Computed values

anti-Ruddlesden-Popper Sr4P2O; DD-r²SCANH with spin-orbit coupling; calculated E_gap 2.3 eV